Calculated properties

| Crystal | Symmetry | System | Functional | Remark | Ordinary weak-field Hall coefficient at 295 K (negative if electron-like) (field along a) [×10⁻¹⁰ m³/C] | Ordinary weak-field Hall coefficient at 295 K (negative if electron-like) (field along c) [×10⁻¹⁰ m³/C] | Ordinary weak-field Hall coefficient at 295 K (negative if electron-like) (averaged over directions) [×10⁻¹⁰ m³/C] |
|---|---|---|---|---|---|---|---|
| Cd2Cu9Ca | #127 | geometry optimized at the r²SCAN level | HSE06 + Boltzmann transport with a constant relaxation time | the same calculation in r2SCAN missed its lab check on Hall coefficients for a constant mean free path | -1.44 | -1.99 | -1.62 |